{"formula": "CaLa2Si2S2", "sg": "R-3m", "xc": "r²SCAN", "energy of formation [eV per atom]": -1.7}
{"formula": "As₂Se₃ (arsenic(III) selenide)", "sg": "C2/m", "case": "(100) surface", "xc": "r²SCAN+rVV10", "ionization potential [eV]": 5.3}